Simulation summary

crystal; case; functional; result
the reactant complex of the gas-phase reaction MoO2(acac)2 + cyclo[NHSiH2NHSiH2] → MoO2(cyclo[NSiH2NHSiH2])(acac) + Hacac; "singlet; second reactant: a molecular model of a silazane ring of two Si; surface modeled: silicon nitride; Hacac: acetylacetone (enol), acac: acetylacetonate"; ωB97X-D3(BJ); net Hirshfeld charge on the first reactant moiety 0.09 e
product complex of the gas-phase protolysis Ni(acac)2 + HI → Ni(acac)I + Hacac; "triplet; Hacac: acetylacetone (enol), acac: acetylacetonate"; ωB97X-D3(BJ); "net Hirshfeld charge on the first reactant moiety 0.18 e; net spin population (α − β) on the first reactant moiety 1.92"